Formula; Space group; Case; Method; Quadrupolar splitting for Ir [mm/s]; Vzz at the Ir nucleus [×10²¹ V/m²]; Asymmetry parameter η of the Ir EFG tensor
LaIrZnGe2; I-4m2; 193Ir Mössbauer resonance; r2SCAN; -1.21; -7.84; 0.00